Crystal & System & Functional & Remark & net areal density of Rh atoms added per cycle at 400 °C [atoms/nm²] \\
\hline
HCOOH-based thermal ALD of rhodium from [Rh(η⁵-C5H5)(1,5-COD)] on Rh(100) & doses: 10 Pa for 2 s then 100 Pa for 10 s, with 5 s purges, cod: 1,5-cyclooctadiene & a mean-field microkinetic model on r2SCAN+rVV10//rev-vdW-DF2 (worse than guessing on published processes) & this model missed its lab check; the model has no sink for the precursor's carbon, so any that stays limits growth; self-limited growth, with solid C favoured & 0.57 \\